First-principles data

r2SCAN meta-GGA gives intermetallic LiCu2Pd2In (Imm2) (1/1 superlattice) an average distance d_avg from Pd to the 6 nearest atoms of 2.602 Å.